Simulation summary

K2PbCr2O8 (R-3m), neutral O vacancy (site 1 of 2), 26-atom cell, from the pure elements; BEEF-vdW (remark: doubtful: it includes the strain energy of another functional's geometry); formation energy 3.94 eV
orthorhombic Mn2FePdNi8 (Amm2, orthorhombic), neutral antisite iron on the nickel sublattice (site 5 of 5), 24-atom supercell, referenced to the pure elements; GGA-PBEsol; formation energy 0.43 eV
tetragonal MgPdGa (I4mm, tetragonal), neutral antisite magnesium on the gallium sublattice, 27-atom supercell, referenced to the pure elements; r²SCAN; formation energy 0.22 eV
cubic Pd6BiO8 (Fm-3m, cubic), neutral oxygen monovacancy, 30-atom supercell, referenced to the pure elements; MS1 (remark: doubtful: it includes the strain energy of another functional's geometry); formation energy 3.08 eV
Ti8Al4C3N (P2/m), neutral Al vacancy (site 2 of 2), 32-atom cell, from the pure elements; HSE (remark: doubtful: it includes the strain energy of another functional's geometry); formation energy 3.44 eV
trigonal Ga6As5Sb (P3m1, trigonal), neutral arsenic monovacancy (site 5 of 5), 36-atom supercell, referenced to the pure elements; DFT-LDA (remark: doubtful: it includes the strain energy of another functional's geometry); formation energy 3.20 eV
rhombohedral Mo2S2SeTe (R3m, rhombohedral), neutral antisite tellurium on the selenium sublattice, 24-atom supercell, referenced to the pure elements; rVV10; formation energy 0.68 eV
rhombohedral Mg2Ta2Ir3 (R-3m, rhombohedral), neutral antisite tantalum on the magnesium sublattice, 28-atom supercell, referenced to the pure elements; HSE (remark: doubtful: it includes the strain energy of another functional's geometry); formation energy 0.33 eV
trigonal BaMnWO6 (P312, trigonal), neutral interstitial helium, 27-atom supercell, referenced to the pure elements; GGA-PBEsol; formation energy 0.40 eV
orthorhombic Cu4In3Sn (Pmm2, orthorhombic), neutral tin monovacancy, 32-atom supercell, referenced to the pure elements; GGA-PBEsol; formation energy 1.58 eV
AlNbO4 (C2/c), neutral H interstitial, 24-atom cell, from the pure elements; GGA-PBEsol; formation energy 0.81 eV
Pd7Te (Fm-3m), neutral Te vacancy, 32-atom cell, Te-rich; GGA-PBEsol; formation energy 2.29 eV
hexagonal LaAg3Zn2 (P6/mmm, hexagonal), neutral antisite silver on the zinc sublattice, 36-atom supercell, referenced to the pure elements; DFT-LDA (remark: doubtful: it includes the strain energy of another functional's geometry); formation energy 0.22 eV
orthorhombic Sc4IrAl3 (Pmmm, orthorhombic), neutral aluminum monovacancy (next to 4 Al, 2 Ir and 8 Sc), 32-atom supercell, referenced to the pure elements; r2SCAN+SOC; formation energy 1.29 eV
SrTa3O6 (R3m), neutral Sr vacancy, 50-atom cell, from the pure elements; GGA-PBEsol; formation energy -1.92 eV
PbCd2STe2 (P3m1), neutral Pb vacancy, 24-atom cell, from the pure elements; rev-vdW-DF2 (remark: doubtful: it relaxed to a cell whose proportions differ from the given one's by over 8%); formation energy 2.22 eV
tetragonal Mg4In2N (I4_1/amd, tetragonal), neutral magnesium monovacancy (11-fold site), 28-atom supercell, referenced to the pure elements; WC (remark: doubtful: it includes the strain energy of another functional's geometry); formation energy 1.35 eV
rhombohedral Mg2IrInO6 (R3, rhombohedral), neutral interstitial iridium, 40-atom supercell, referenced to the pure elements; r²SCAN (remark: not the ground state); formation energy 1.59 eV
trigonal Sr2Au3Ga6 (P31m, trigonal), neutral gold monovacancy, 33-atom supercell, referenced to the pure elements; HSE (remark: doubtful: it includes the strain energy of another functional's geometry); formation energy 1.34 eV
rhombohedral IrAlF6 (R-3, rhombohedral), neutral iridium monovacancy, 32-atom supercell, referenced to the pure elements; DFT-LDA (remark: doubtful: it includes the strain energy of another functional's geometry); formation energy 3.40 eV
monoclinic Sr2IrInO6 (C2/m, monoclinic), neutral strontium monovacancy, 30-atom supercell, referenced to the pure elements; MACE-MPA-0 (machine-learned potential); formation energy 6.34 eV
monoclinic Hf5C4N (C2/m, monoclinic), neutral hafnium monovacancy (next to 4 C and 2 N), 30-atom supercell, referenced to the pure elements; GGA-PBEsol; formation energy 7.77 eV
orthorhombic FrTl2F7 (Cmmm, orthorhombic), neutral interstitial fluorine, 30-atom supercell, referenced to the pure elements; rev-vdW-DF2 (remark: doubtful: it includes the strain energy of another functional's geometry); formation energy 0.60 eV
monoclinic Ca2Nb3O8 (C2/m, monoclinic), neutral niobium monovacancy (site 2 of 2), 26-atom supercell, referenced to the pure elements; r2SCAN+rVV10 (remark: doubtful: a missing or small moment may come from starting with too little spin, or none); formation energy 0.35 eV